r2SCAN+rVV10 run on TiN(100) clean surface, reaction HfCp(NMe2)3 → Hf(C5H5)(NMe2)2* + NMe2* (dissociative adsorption), 1.16 nm² supercell (remark: this method missed its lab check on barriers; crowded by its periodic images; its electronic state is in doubt) finished: activation energy from the adsorbed state = 0.88 eV, ΔE‡ measured from the infinitely separated reactants = -1.25 eV, activation energy of the reverse reaction = 1.50 eV, max(E_j − E_i) over all states i and later states j of the reaction path = 0.88 eV
r²SCAN run on an N dangling bond (backed by two Ga and one Al) with O in place of the N near the interface of Al2O3 on Al0.25Ga0.75N(0001), 1.3 Å into the Al0.25Ga0.75N from interface 2, the N face, (000-1), of Al0.25Ga0.75N against Al2O3 (remark: one site in one model; shallow levels aren't counted) finished: stable charge from the valence band maximum to the conduction band minimum of Al0.25Ga0.75N = 0.00 e
HSE06 on r2SCAN geometries run on underdense amorphous InGaZnO4 of density 4.75 g/cm³, In atom (bonded to 4 O and 1 H; to 5 O without the defect; 2.15 Å from the defect) at an O vacancy holding one H (charge +1; as H on metal; the missing O was bonded to 2 In and 1 Ga; nearest metals Ga at 1.8 Å, In at 2.3 Å, In at 2.7 Å, Zn at 3.2 Å and In at 3.5 Å) (remark: such values missed their lab check, which had only other elements; a learned potential made the glass) finished: ¹¹⁵In nuclear quadrupole coupling constant (C_Q) = 525 MHz
DD-r2SCAN run on β-Si3N4 (P63/m), interstitial Ir, net spin 1 μB at charge -2 and 0 μB at charge -3, in a metastable form at charge -2 (remark: one charge is never the lowest (negative U); such values missed their lab check) finished: emission bandwidth at 0 K for electron capture by a center of charge -2 = 0.55 eV, emission FWHM at 0 K for hole capture in charge state -3 = 0.50 eV